compound  symmetry  case  measured  functional  remark  result
SnZrSiGeO7  P1  -  -  PBEsol  -  transverse speed of sound in a polycrystal 3.318 km/s; elastic Debye temperature 465.2 K
GaAlAsBi  R3m, no. 160  -  -  PET-OMat-S (machine-learned potential)  -  bulk modulus 46 GPa
SrGaAlS4  P4/nbm  -  -  r2SCAN  -  energy of formation -1.55 eV per atom
Hf₃Se₂  I4/mmm, no. 139  +1.5% strain along [110], no Poisson relaxation  -  rVV10  -  density of states within about 0.2 eV of the Fermi level 0.340 states/eV per atom; energy relative to the unstrained cell 3.738 meV/atom; uniaxial stress, positive in tension 3.411 GPa
lead titanate  Pm3̄m, no. 221  cell parameters taken from PbWO₃  unstrained PbTiO3 (tetragonal, P4mm): highest zone-centre phonon 794 cm⁻¹ (single crystal, A1(LO3) mode, Raman)  vdW-DF3-opt1  without LO-TO splitting  top optical phonon 443 cm⁻¹
trimanganese silicide  P6₃/mmc, no. 194  cell parameters taken from Mn₃Ge  -  SevenNet-0 (machine-learned potential)  without LO-TO splitting  top optical phonon 274 cm⁻¹
ferroelectric lithium tantalate  R3c, no. 161  -  smallest direct gap 4.9 eV (298 K)  HSE06  -  calculated smallest direct gap 5.348 eV
CsKRb2Mg4P4  I4mm  -  -  HSE06  without LO-TO splitting  top optical phonon 341 cm⁻¹
Sn₂SSeTe₂  P3m1, no. 156  biaxial ε_∥ = -1%, (0001) plane  -  r²SCAN+D3(BJ)  -  volume 27.8 Å³ per atom
Ba₂CaSrNb₂O₉  P3̄m1, no. 164  -  -  MACE-MPA-0 (machine-learned potential)  -  energy of formation -2.93 eV per atom
In₃AlAs₃P  Pmm2, no. 25  -  -  HISS  -  highest zone-centre vibration of the computed cell 386.8 cm⁻¹; energy of mixing from In3AlP4 and In3AlAs4 in the Pmm2 structure 3.962 meV/atom
La₃Si₂N₃O₄  I4̄m2, no. 119  -  -  LDA  -  calculated band gap 0.93 eV
Ga₄Al₂PSb₅  P3m1, no. 156  -  -  SG4  -  lowest optical phonon at the zone centre (negative if imaginary) 30.02 cm⁻¹
CaZn₃O₄  P4̄m2, no. 115  -  -  BLYP  -  bulk modulus 126 GPa
Pd3Cu5  Cmmm  -  -  MEAM (force field)  -  lowest optical phonon at the zone centre (negative if imaginary) 88.29 cm⁻¹
NiTa  P4/nmm  -  -  PBEsol  -  elastic constant C13 180.7 GPa; elastic constant C33 341.7 GPa; elastic constant C44 110.4 GPa; Poisson's ratio (Hill average) 0.332; longitudinal speed of sound in a polycrystal 4.949 km/s; transverse speed of sound in a polycrystal 2.482 km/s